crystal, space group, case, method, remark, surface energy [J/m²]
SnPd2Sc(10-10) surface, P63/mmc, film thickness 7.7 Å, PET-MAD-S 1.6 (machine-learned potential), -, 1.6
VTiO4(110) surface, Pmma, film thickness 4.0 Å, WC, doubtful: it includes the strain energy of another functional's geometry, 1.5
ordered In0.6Ga0.4P0.4Sb0.6(11-20) surface, R3m, film thickness 8.6 Å, DFT (PBEsol), -, 0.4
Pt4IrSc5(110) surface, P4/mmm, film thickness 9.3 Å, r2SCAN meta-GGA, -, 1.4
Al2GaV5(100) surface, I4/mmm, film thickness 7.3 Å, HSE06 hybrid DFT, doubtful: it includes the strain energy of another functional's geometry, 2.2
CuCaSb(11-20) surface, P63/mmc, film thickness 6.6 Å, GAM, -, 0.7
Zr2HfSiC4(11-20) surface, P3m1, film thickness 8.6 Å, HSE06 hybrid DFT, -, 1.5
BaZnCl4, Pbcn, "(001) surface, 10.2 Å film", PET-OMat-S+D3(BJ) (machine-learned potential), -, 0.3
Ga2PtRhCa(100) surface, P4/nmm, film thickness 6.4 Å, r2SCAN+rVV10, doubtful: it includes the strain energy of another functional's geometry, 1.5
BiSr3S4(100) surface, I4/mmm, film thickness 15.0 Å, MS0, doubtful: it includes the strain energy of another functional's geometry, 0.4
Al2Cu2Ni(010) surface, Cm, film thickness 7.1 Å, vdW-DF3-opt2, doubtful: it includes the strain energy of another functional's geometry, 1.9
AgCoZr4(110) surface, P4/mmm, film thickness 9.0 Å, DFT (PBEsol), -, 1.8